formula  symmetry  system  method  remark  result
non-crystalline Ga2O3  -  O atom (bonded to 3 Ga; 3.91 Å from the defect) at an O vacancy holding one H (charge +1; as H on metal; the missing O was bonded to 3 Ga; nearest metals Ga at 1.7 Å, Ga at 1.9 Å, Ga at 2.3 Å, Ga at 3.0 Å and Ga at 3.7 Å)  r²SCAN  not checked against measurements; a learned potential made the glass; without the cell's charged background, about 0.2 eV higher per unit of positive charge; with the core hole its sign may differ  initial-state O 1s core-level binding energy shift relative to the O average in the defect-free film -0.24 eV; O 1s binding energy shift without final-state effects, relative to the same atom in the absence of the defect 0.05 eV
monoclinic ZrO2  P21/c  La on Zr's site next to a vacancy of O, charge +2, spin 1/2, on the O site with 3 Zr at a mean 2.09 Å, about C1 symmetry, nucleus: La with 7 O at 2.24 to 3.00 Å, part of the defect, 3.29 Å from the atom with the most spin  PBEsol on HSE06 geometries  the isotropic part lacks core polarization  ¹³⁹La isotropic hyperfine coupling constant -6.64 MHz; lanthanum-139 axial hyperfine parameter b (with A∥ = a + 2b) 1.62 MHz
Ge  Fd-3m  N interstitial at the perfect screw (0°) dislocation, Burgers vector 1/2⟨110⟩, line along ⟨110⟩, core structure: glide set, reconstructed with a double period, one defect per 16.1 Å of line  HSE06 on r2SCAN geometries  not checked against measurements; an electronic state is unsure  ground-state charge of the core-segregated defect, Fermi level 48% of the gap above the valence band edge -1 e; equilibrium charge state q in the bulk for EF = E_VBM + 48% of Eg -1 e; core-site defect level (0/-1) above bulk Ev 0.23 eV; bulk defect level (+1/-1) above Ev 0.34 eV
zircon-type HfSiO4  -  lanthanum incorporated on the hafnium sublattice next to a vacant oxygen site (La_Hf–Va_O), charge +2, spin 1/2, about C1 symmetry, nucleus: Si with 4 O at 1.61 to 1.65 Å, 2.88 Å from the atom with the most spin  HSE  the defect's images may have set the spin's place  Voronoi spin population of the atom -0.004 electrons; l = 0 projected spin population in the atom's PAW sphere -0.001 electrons; PAW-sphere p spin population of the atom -0.003 electrons